| Formula | System | Method | Remark | Result |
|---|---|---|---|---|
| Si₂H₆* → 2 SiH₃* at the Si-terminated tetragonal MoSi₂(112) surface covered beforehand by 5.6 I per square nanometre | 1.24 nm² cell | harmonic transition-state theory on RPBE//rev-vdW-DF2 | the surface itself rearranges; the barrier may be far too high, as the path may not begin at the reactant's lowest pose; the layer rearranges into a higher form than its reference, and a lower one may exist; the search may have missed a lower arrangement of the layer; the reactant is unbound in this method, so this means little | decadic logarithm of the forward rate coefficient in s⁻¹ at 200 °C -19.1; decadic logarithm of the forward rate coefficient in s⁻¹ at 300 °C -13.9; decadic logarithm of the forward rate coefficient in s⁻¹ at 400 °C -10.2 |
| N(CH₃)₂(ads) → CH₃NCH₂(ads) + H(ads) on RhSi(011) (MnP structure, b < a < c), Si termination, Si precoverage 12.6 nm⁻² | 1.58 nm² cell | harmonic transition-state theory on RPBE//rev-vdW-DF2 | the surface itself rearranges; the search may have missed a lower arrangement of the layer; the barrier may be too low, as DFT didn't follow the whole path | decadic logarithm of the forward rate coefficient in s⁻¹ at 200 °C 6.3; decadic logarithm of the forward rate coefficient in s⁻¹ at 300 °C 7.6; decadic logarithm of the forward rate coefficient in s⁻¹ at 400 °C 8.5; log₁₀(k_−1/s⁻¹), reverse step, per site with θ = 1 for each reacting adsorbate, T = 300 °C 7.5 |
| C₂H₅* → CH₃CH* + H* on Rh(100) | - | harmonic transition-state theory on r2SCAN+rVV10//rev-vdW-DF2 | the same calculation in rev-vdW-DF2 missed its lab check on barriers | decadic logarithm of the forward rate coefficient in s⁻¹ at 200 °C 11.2; decadic logarithm of the forward rate coefficient in s⁻¹ at 300 °C 11.5; decadic logarithm of the forward rate coefficient in s⁻¹ at 400 °C 11.8; log₁₀(k_−1/s⁻¹), reverse step, per site with θ = 1 for each reacting adsorbate, T = 300 °C 6.6 |
| the reaction Al(Me-amd)(C2H5)* → Al(Me-amd)* + C2H5* on Al/Ru-terminated RuAl(110) | Me-amd: N,N'-dimethylacetamidinate | harmonic transition-state theory on optB88-vdW//rev-vdW-DF2 | the same calculation in rev-vdW-DF2 missed its lab check on barriers | decadic logarithm of the forward rate coefficient in s⁻¹ at 200 °C 10.7; decadic logarithm of the forward rate coefficient in s⁻¹ at 300 °C 11.2; decadic logarithm of the forward rate coefficient in s⁻¹ at 400 °C 11.5; log₁₀(k_−1/s⁻¹), reverse step, per site with θ = 1 for each reacting adsorbate, T = 300 °C 11.2 |
| Al(C₂H₅)₃* → Al(C₂H₅)₂* + C₂H₅* over Al₃Sc(111) terminated by Al and Sc, Cl precoverage 6.9 nm⁻² | 1.16 nm² cell | harmonic transition-state theory on optB88-vdW//rev-vdW-DF2 | the same calculation in rev-vdW-DF2 missed its lab check on clean surfaces' barriers; the layer rearranges into a higher form than its reference, and a lower one may exist; may be too fast, as any rise to the separated fragments isn't counted | decadic logarithm of the forward rate coefficient in s⁻¹ at 200 °C 5.0; decadic logarithm of the forward rate coefficient in s⁻¹ at 300 °C 6.0; decadic logarithm of the forward rate coefficient in s⁻¹ at 400 °C 6.6 |
| reaction TiCp2(NH)* → TiCp(NH)* + (Cp)* on N/Ti-terminated TiN(100) | - | harmonic transition-state theory on rev-vdW-DF2 | this method missed its lab check on barriers | decadic logarithm of the forward rate coefficient in s⁻¹ at 200 °C 10.2; decadic logarithm of the forward rate coefficient in s⁻¹ at 300 °C 10.8; decadic logarithm of the forward rate coefficient in s⁻¹ at 400 °C 11.2; log₁₀(k_−1/s⁻¹), reverse step, per site with θ = 1 for each reacting adsorbate, T = 300 °C 11.3 |
| surface step CH₃C(C)NC(CH₂)NC(CH₂)CH₂* → CH₃C(C)NCCH₂* + CH₂C(CH₂)N* on aluminum/copper-terminated η2-CuAl(001), cell axes b < c < a | - | harmonic transition-state theory on rev-vdW-DF2 | this method missed its lab check on barriers | decadic logarithm of the forward rate coefficient in s⁻¹ at 200 °C 1.6; decadic logarithm of the forward rate coefficient in s⁻¹ at 300 °C 3.8; decadic logarithm of the forward rate coefficient in s⁻¹ at 400 °C 5.3; log₁₀(k_−1/s⁻¹), reverse step, per site with θ = 1 for each reacting adsorbate, T = 300 °C -1.8 |
| reaction chd* → cyclo[CH2CHCHCHCHCH]* + H* on Ru(0001) precovered with 1.9 chd per nm² | 1.59 nm² cell, chd: 1,3-cyclohexadiene | harmonic transition-state theory on optB88-vdW//rev-vdW-DF2 | the same calculation in rev-vdW-DF2 missed its lab check on clean surfaces' barriers; may be too fast, as any rise to the separated fragments isn't counted | decadic logarithm of the forward rate coefficient in s⁻¹ at 200 °C 12.6; decadic logarithm of the forward rate coefficient in s⁻¹ at 300 °C 12.7; decadic logarithm of the forward rate coefficient in s⁻¹ at 400 °C 12.8 |
| CH₃CC* dissociating to CH₂CC* + H* on Al/Cu-terminated θ-CuAl₂(101) | - | harmonic transition-state theory on optB88-vdW//rev-vdW-DF2 | the same calculation in rev-vdW-DF2 missed its lab check on barriers | decadic logarithm of the forward rate coefficient in s⁻¹ at 200 °C 0.8; decadic logarithm of the forward rate coefficient in s⁻¹ at 300 °C 2.8; decadic logarithm of the forward rate coefficient in s⁻¹ at 400 °C 4.3; log₁₀(k_−1/s⁻¹), reverse step, per site with θ = 1 for each reacting adsorbate, T = 300 °C 3.6 |
| reaction Ir(Cp)* → Ir* + (Cp)* on Ir(111) precovered with 3.9 N per nm² | 1.03 nm² cell | harmonic transition-state theory on optB88-vdW//rev-vdW-DF2 | the same calculation in rev-vdW-DF2 missed its lab check on clean surfaces' barriers; DFT didn't follow the whole path | decadic logarithm of the forward rate coefficient in s⁻¹ at 200 °C -5.6; decadic logarithm of the forward rate coefficient in s⁻¹ at 300 °C -2.6; decadic logarithm of the forward rate coefficient in s⁻¹ at 400 °C -0.5; log₁₀(k_−1/s⁻¹), reverse step, per site with θ = 1 for each reacting adsorbate, T = 300 °C 9.3 |
| decomposition of MoN(PF₃)₃* to Mo(PF₃)₃* + N* on the Mo/N-terminated (001) surface of β-Mo₂N | - | harmonic transition-state theory on optB88-vdW//rev-vdW-DF2 | the same calculation in rev-vdW-DF2 missed its lab check on barriers; the program warned about an electronic state | decadic logarithm of the forward rate coefficient in s⁻¹ at 200 °C 11.6; decadic logarithm of the forward rate coefficient in s⁻¹ at 300 °C 11.9; decadic logarithm of the forward rate coefficient in s⁻¹ at 400 °C 12.1 |
| reaction Ti(CH3)2Cp2* → Ti(cyclo[CCHCHCHCH])(CH3)2(Cp)* + H* on Si-terminated C54-TiSi2(111) precovered with 3.9 N(CH3)2 per nm² | 1.82 nm² cell | harmonic transition-state theory on optB88-vdW//rev-vdW-DF2 | the same calculation in rev-vdW-DF2 missed its lab check on clean surfaces' barriers; the surface itself rearranges; the layer rearranges into a higher form than its reference, and a lower one may exist; the search may have missed a lower arrangement of the layer; the barrier may be far too high, as the top wasn't joined to the reactant; no saddle, as the path falls straight to the products; may be too fast, as any rise to the separated fragments isn't counted | decadic logarithm of the forward rate coefficient in s⁻¹ at 200 °C -10.9; decadic logarithm of the forward rate coefficient in s⁻¹ at 300 °C -6.9; decadic logarithm of the forward rate coefficient in s⁻¹ at 400 °C -4.1; log10(reaction probability per collision from the gas) at 300 °C, site blocking by the layer ignored -18.0 |
| bond scission in adsorbed HfHNCl yielding HfHCl* + N* on the Hf/N termination of HfN(100) | - | harmonic transition-state theory on r2SCAN+rVV10//rev-vdW-DF2 | the same calculation in rev-vdW-DF2 missed its lab check on barriers | decadic logarithm of the forward rate coefficient in s⁻¹ at 200 °C -20.6; decadic logarithm of the forward rate coefficient in s⁻¹ at 300 °C -14.8; decadic logarithm of the forward rate coefficient in s⁻¹ at 400 °C -10.7; log₁₀(k_−1/s⁻¹), reverse step, per site with θ = 1 for each reacting adsorbate, T = 300 °C 6.9 |
| reaction Ni(iPr-dad)2* → Ni(iPr-dad)* + iPr-dad* on Al/Ni-terminated NiAl(110) precovered with 0.6 iPr-dad per nm² | 1.64 nm² cell, iPr-dad: 1,4-diisopropyl-1,4-diazabutadiene | harmonic transition-state theory on r2SCAN+rVV10//rev-vdW-DF2 | the same calculation in rev-vdW-DF2 missed its lab check on clean surfaces' barriers; the path may rise further; only an estimate, as no saddle converged; may be too fast, as any rise to the separated fragments isn't counted | decadic logarithm of the forward rate coefficient in s⁻¹ at 200 °C 2.9; decadic logarithm of the forward rate coefficient in s⁻¹ at 300 °C 4.3; decadic logarithm of the forward rate coefficient in s⁻¹ at 400 °C 5.2 |
| reaction MoCp2Cl2* → MoCp2Cl* + Cl* on Mo(110) | - | harmonic transition-state theory on optB88-vdW//rev-vdW-DF2 | the same calculation in rev-vdW-DF2 missed its lab check on barriers; it probably has a faster way to split; further bonds break past the saddle | decadic logarithm of the forward rate coefficient in s⁻¹ at 200 °C 9.6; decadic logarithm of the forward rate coefficient in s⁻¹ at 300 °C 10.2; decadic logarithm of the forward rate coefficient in s⁻¹ at 400 °C 10.5; log10 of the reactive sticking probability at 300 °C 0.0 |
| CH₃CHO* → CH₃CO* + H* on Pt(111) | - | harmonic transition-state theory on RPBE//rev-vdW-DF2 | the reactant is unbound in this method, so this means little | decadic logarithm of the forward rate coefficient in s⁻¹ at 200 °C 13.0; decadic logarithm of the forward rate coefficient in s⁻¹ at 300 °C 13.1; decadic logarithm of the forward rate coefficient in s⁻¹ at 400 °C 13.1 |